Calculated properties

- In₄NPAs₂ (P4̄2m): LDA C33 102.2 GPa, C44 36.36 GPa, Voigt-Reuss-Hill Poisson ratio ν_VRH 0.329, Vickers hardness (empirical model) 4.374 GPa, longitudinal wave velocity of the polycrystalline aggregate 4.427 km s⁻¹, polycrystalline shear wave velocity 2.233 km s⁻¹
- Hg₂AlBiO₆ (R3): PBEsol C33 126.8 GPa, C44 2.14 GPa, Voigt-Reuss-Hill Poisson ratio ν_VRH 0.425
- SrMgAu₂Ga₂ (P3̄m1): PBEsol C33 92.82 GPa, C44 23.97 GPa, Voigt-Reuss-Hill Poisson ratio ν_VRH 0.296, longitudinal wave velocity of the polycrystalline aggregate 3.658 km s⁻¹, polycrystalline shear wave velocity 1.970 km s⁻¹, Debye temperature (elastic) 237.4 K
- SrMgCu2Cd2 (P-3m1): PBEsol C33 59.54 GPa, C44 18.55 GPa, Voigt-Reuss-Hill Poisson ratio ν_VRH 0.315, longitudinal wave velocity of the polycrystalline aggregate 3.664 km s⁻¹, polycrystalline shear wave velocity 1.904 km s⁻¹, Debye temperature (elastic) 228.7 K
- TaSbO5 (P4/n): PBEsol C33 212.9 GPa, C44 41.27 GPa, maximum zone-centre vibrational frequency of the computational cell 883.7 1/cm, Voigt-Reuss-Hill Poisson ratio ν_VRH 0.215, longitudinal wave velocity of the polycrystalline aggregate 4.210 km s⁻¹, polycrystalline shear wave velocity 2.538 km s⁻¹
- Na₂SnTeO₆ (R3): PBEsol C33 83.32 GPa, C44 20.20 GPa, Voigt-Reuss-Hill Poisson ratio ν_VRH 0.294, longitudinal wave velocity of the polycrystalline aggregate 4.963 km s⁻¹, polycrystalline shear wave velocity 2.681 km s⁻¹, Debye temperature (elastic) 377.1 K
- SrAuSn₂Si (I4mm): PBEsol C33 104.5 GPa, C44 35.49 GPa, Voigt-Reuss-Hill Poisson ratio ν_VRH 0.341, longitudinal wave velocity of the polycrystalline aggregate 3.649 km s⁻¹, polycrystalline shear wave velocity 1.792 km s⁻¹, Debye temperature (elastic) 207.6 K
- ZrTiPt (P4/nmm): PBEsol C33 182.8 GPa, C44 83.54 GPa, Voigt-Reuss-Hill Poisson ratio ν_VRH 0.332, longitudinal wave velocity of the polycrystalline aggregate 4.786 km s⁻¹, polycrystalline shear wave velocity 2.403 km s⁻¹, Debye temperature (elastic) 309.1 K
- Ca₂CuZn₃ (R3̄m): PBEsol C33 102.6 GPa, C44 28.73 GPa, intraband plasma frequency ωp (isotropic average) 5.717 eV, unscreened plasma energy in the basal plane 5.969 eV, intraband plasma energy for polarisation parallel to the c axis 5.175 eV, ρ × λ (directional average) 10.86 10⁻¹⁶ Ω m²
- ScCu₂Al₃ (P6/mmm): LDA C33 259.0 GPa, C44 89.59 GPa, Voigt-Reuss-Hill Poisson ratio ν_VRH 0.211, longitudinal wave velocity of the polycrystalline aggregate 7.030 km s⁻¹, polycrystalline shear wave velocity 4.256 km s⁻¹, Debye temperature (elastic) 568.2 K
- NaGaSe₂ (I4/mcm): PBEsol C33 103.6 GPa, C44 13.16 GPa, maximum zone-centre vibrational frequency of the computational cell 276.5 1/cm, Voigt-Reuss-Hill Poisson ratio ν_VRH 0.294
- V2WMo2 (R-3m): PBEsol C33 360.9 GPa, C44 121.9 GPa, intraband plasma frequency ωp (isotropic average) 6.483 eV, unscreened plasma energy in the basal plane 6.606 eV, intraband plasma energy for polarisation parallel to the c axis 6.230 eV, ρ × λ (directional average) 7.577 10⁻¹⁶ Ω m²
- LaScCN2O2 (P3m1): PBEsol C33 222.2 GPa, C44 10.48 GPa, Voigt-Reuss-Hill Poisson ratio ν_VRH 0.429, longitudinal wave velocity of the polycrystalline aggregate 5.732 km s⁻¹, polycrystalline shear wave velocity 2.022 km s⁻¹, Debye temperature (elastic) 284.4 K
- TaNb2Pd3 (P4/mmm): PBEsol C33 356.1 GPa, C44 126.9 GPa, intraband plasma frequency ωp (isotropic average) 6.501 eV, unscreened plasma energy in the basal plane 6.613 eV, intraband plasma energy for polarisation parallel to the c axis 6.270 eV, ρ × λ (directional average) 6.981 10⁻¹⁶ Ω m²
- W₂Nb₂SSe₇ (P3m1): rVV10 C33 59.17 GPa, C44 9.49 GPa, Voigt-Reuss-Hill Poisson ratio ν_VRH 0.274
- KZn₄Sb₃ (P4/mmm): PBEsol C33 36.25 GPa, C44 4.31 GPa, Voigt-Reuss-Hill Poisson ratio ν_VRH 0.396, longitudinal wave velocity of the polycrystalline aggregate 2.608 km s⁻¹, polycrystalline shear wave velocity 1.081 km s⁻¹, Debye temperature (elastic) 123.6 K
- ScIrSi₃ (I4mm): PBEsol C33 258.8 GPa, C44 41.28 GPa, Voigt-Reuss-Hill Poisson ratio ν_VRH 0.362, longitudinal wave velocity of the polycrystalline aggregate 5.409 km s⁻¹, polycrystalline shear wave velocity 2.514 km s⁻¹, Debye temperature (elastic) 334.2 K
- NiCo2Si2 (P3m1): HSE06 C33 453.8 GPa, C44 72.13 GPa, Voigt-Reuss-Hill Poisson ratio ν_VRH 0.317, longitudinal wave velocity of the polycrystalline aggregate 7.096 km s⁻¹, polycrystalline shear wave velocity 3.671 km s⁻¹, Debye temperature (elastic) 543.3 K
- Ru₃Al₂Sn (P3̄m1): PBEsol C33 369.0 GPa, C44 102.6 GPa, Voigt-Reuss-Hill Poisson ratio ν_VRH 0.288, longitudinal wave velocity of the polycrystalline aggregate 6.207 km s⁻¹, polycrystalline shear wave velocity 3.387 km s⁻¹, Debye temperature (elastic) 464.3 K
- BaMg₂Au₂ (I4/mmm): HSE12s C33 65.46 GPa, C44 21.11 GPa, Voigt-Reuss-Hill Poisson ratio ν_VRH 0.310, longitudinal wave velocity of the polycrystalline aggregate 3.065 km s⁻¹, polycrystalline shear wave velocity 1.609 km s⁻¹, Debye temperature (elastic) 181.4 K
- LiScAlBiO₆ (R3): PBEsol C33 244.1 GPa, C44 71.12 GPa, maximum zone-centre vibrational frequency of the computational cell 669.2 1/cm, excess enthalpy over a mechanical mixture of R3 LiSc₂BiO₆ and R3 LiAl₂BiO₆ 18.93 meV atom⁻¹, Voigt-Reuss-Hill Poisson ratio ν_VRH 0.275, longitudinal wave velocity of the polycrystalline aggregate 6.298 km s⁻¹
- LiCaYF₆ (P3): r²SCAN C33 173.1 GPa, C44 61.01 GPa, Voigt-Reuss-Hill Poisson ratio ν_VRH 0.282, longitudinal wave velocity of the polycrystalline aggregate 5.992 km s⁻¹, polycrystalline shear wave velocity 3.303 km s⁻¹, Debye temperature (elastic) 487.2 K
- ZrMoN (P4/nmm): PBEsol C33 490.7 GPa, C44 114.4 GPa, intraband plasma frequency ωp (isotropic average) 5.167 eV, unscreened plasma energy in the basal plane 5.171 eV, intraband plasma energy for polarisation parallel to the c axis 5.160 eV, ρ × λ (directional average) 11.55 10⁻¹⁶ Ω m²
- RbInO2 (R-3m): PBEsol C33 171.6 GPa, C44 39.15 GPa, Voigt-Reuss-Hill Poisson ratio ν_VRH 0.283, longitudinal wave velocity of the polycrystalline aggregate 5.037 km s⁻¹, polycrystalline shear wave velocity 2.771 km s⁻¹, Debye temperature (elastic) 370.5 K